Calculated properties

HfAuGa in P-6m2 was studied in r²SCAN+SOC (remark: doubtful: it relaxed to a cell whose proportions differ from the given one's by over 8%), where its D(E) averaged from about 0.4 eV below to about 0.4 eV above EF equals 0.261 states/eV per atom. Within DFT-HSE06, Sn3C2Si3 in P3m1 (remark: without LO-TO splitting) is found to have an ω_max(Γ) of 812 cm⁻¹. Within r²SCAN+D3(BJ), TlIn3H4S4 in P1 is found to have a V/N of 22.6 Å³ per atom. Within DFT-PBEsol, TaPd in P4/nmm (-1.6% [100] uniaxial strain) is found to have a V/N of 16.1 Å³ per atom.